Computed values

Task: estimate the DD-RSH-CAM result for a hydrogen-on-nitrogen substitution in β-Si3N4 (2c Wyckoff site, 3 Si neighbors, mean distance 1.73 Å).
Answer: upper limit of the stable charge-state range 2 e

Task: estimate the ωB97M-V/SMD//B3LYP-D4 with 12 explicit outer waters plus a DLPNO-CCSD(T) correction found without them result for the aqueous-phase ligand substitution [Cd(H2O)7]²⁺ + C6H4O2²⁻ → [Cd(C6H4O2)(H2O)3] + 4 H2O (ligand, in any protonation state: catecholate) (remark: the same calculation in ωB97M-V/SMD missed its lab check; the method's mean absolute error on like measurements is 2.3 log units).
Answer: log K for binding at 25 °C 13.0

Q: What does ωB97X-D3(BJ) give for the gas-phase insertion Ru(CH3)Cp(CO)2 + SiH2 → Ru(SiH2CH3)Cp(CO)2?
A: The charge on the ruthenium centre in the product by Hirshfeld partitioning is 0.25 e and the charge on the silicon centre in the product by Hirshfeld partitioning is 0.15 e.

Task: estimate the r2SCAN result for the 11 non-hydroxyl O atoms (those within 4 Å of the defect) at interstitial H (charge -1; as a hydroxyl; nearest metals Ga at 2.4 Å, In at 2.5 Å, In at 2.6 Å, In at 2.8 Å and Ga at 3.0 Å) in reduced-density amorphous InGaZnO4 (ρ = 4.75 g cm⁻³) (remark: not checked against measurements; a learned potential made the glass; it may ionize in a larger cell; metals trap two of the electrons, and in HSE06 such forms are almost never as stable as charge +1; without the cell's charged background, about 0.2 eV higher per unit of positive charge).
Answer: site-averaged initial-state O 1s CLBE shift relative to the same sites without the defect -0.40 eV

Q: What does rev-vdW-DF2 give for MoO2(C2H5)Br adsorbed on the Mo(110) surface?
A: The net atoms-in-molecules (AIM) charge of the adsorbate is -2.22 e, the ΔΦ upon adsorption (1 adsorbate per 1.12 nm²) is -0.77 eV and the highest harmonic wavenumber of the adsorbate is 3040 cm⁻¹.

Task: estimate the rev-vdW-DF2 result for the reaction SiCl2CH2CHCH2* → CH2CHCH2* + SiCl2* on Si-terminated NiSi2(111) (remark: not checked against measurements).
Answer: reaction energy for separately adsorbed reactants and products 0.53 eV

Task: estimate the HSE06 at r2SCAN's lattice result for a germanium–carbon defect pair (Ge_Si–C_Si) in quartz (SiO2) in P3221, No. 154 (defect charge +1, C1 point symmetry).
Answer: average C–O bond length over 3 bonds to the defect C 1.275 Å

Q: What does r2SCAN + Boltzmann transport with electron-phonon scattering give for γ-TiH in P42/mmc, No. 131 (remark: this method missed its lab check; the lattice has imaginary phonons at 295 K in one or more functionals; may not be converged)?
A: The phonon-limited electrical resistivity along a at 295 K is 53.1 μΩ cm, the phonon-limited electrical resistivity along c at 295 K is 16.8 μΩ cm, the phonon-limited electrical resistivity at 295 K from the direction-averaged conductivity is 30.8 μΩ cm and the electron mean free path at 295 K, ρλ/ρ_ph is 4.78 nm.

Q: What does PBEsol on r2SCAN+rVV10 geometries give for the K_Pb defect at a head-to-tail 90° (101) domain wall in tetragonal PbTiO3 (defect at (0, 0, 0) in the nonpolar prototype cell, charge -1, areal density on the wall of 1 per 89 Å²) (remark: not checked against measurements; the periodic cell distorts the wall's potential step; uncorrected for its images' field, which can attract the wall; a lower bound)?
A: The overall energy barrier for the domain wall to pass the defect, easier direction is 0.115 eV and the largest overall uphill energy for the domain wall to get past the defect, harder of the two directions is 0.169 eV.

Q: What does r2SCAN+rVV10 give for the polar Pca2₁ phase of ZrO2 with 18.8 cat.% Sn (stress-free, one Zr26Sn6O64 SQS, homogeneous ferroelectric reversal along the tetragonal-mediated path)?
A: The mean anion displacement relative to the cations is 0.495 Å and the path-averaged dynamical charge of the anion is -1.92 e.

Task: estimate the transition-state theory on r2SCAN+rVV10 (no better than guessing on published processes) result for the initial uptake of MoO2Cl2 after the inhibitor phenol (100 Pa; a full layer wherever it stays) on clean Mo(110) vs. a-Si3N4 bearing 4.3 NH2/nm² and 4.3 NH/nm² (gas-phase precursor at a pressure of 10 Pa) (remark: this method missed its lab check on sticking probabilities; first steps on ideal surfaces, not a film's selectivity; one patch of a glass that a learned potential made; the limits are for a further step that takes 1 s or no time; the slab has a lower form; this approach missed its lab check on selectivity; uptake on Mo(110) is rough).
Answer: lower limit of log_10[R_uptake(Mo(110))/R_uptake(Si3N4)] at 250 °C -0.9 and maximum log10 ratio of uptake rates, Mo(110) over Si3N4, at 250 °C (upper bound) 3.2

Q: What does r2SCAN+rVV10//rev-vdW-DF2 give for the reaction Pt(acac)* → Pt* + acac* on Si-terminated PtSi(011) (axes b < a < c) (acac: acetylacetonate) (remark: the same calculation in rev-vdW-DF2 missed its lab check)?
A: The energy barrier for the surface reaction from the adsorbed initial state is 0.60 eV.